Computed values

bare Ru(0001) slab, Ru atom (in C5H5Ru; bonded to 5 C, and to 3 Ru of the surface) of the adsorbed product of the step RuCp2 → Ru(C5H5)* + C5H5*, areal coverage of 0.99 per square nanometer by r2SCAN ΔSCF on r2SCAN+rVV10 geometries (remark: its lab check passed, but had no case like this; the product may have lower forms; less sure for a transition metal in a compound) → ruthenium 3d5/2 electron binding energy below the Fermi level after calibration against a single experimental peak 279.81 eV, XPS chemical shift of Ru 3d5/2 from the substrate component -0.19 eV, Ru 3d5/2 BE shift from the substrate line (initial-state part only) -0.21 eV, final-state contribution to the Ru 3d5/2 core-level shift relative to the substrate peak 0.02 eV